crystal; case; functional; remark; pair potential V(r) at r = 1.8 Å [eV]
isolated neutral F–Ba atom pair; zero of energy at infinitely separated atoms, lowest electronic state obtained; scalar-relativistic MP2; not checked against measurements; -4.581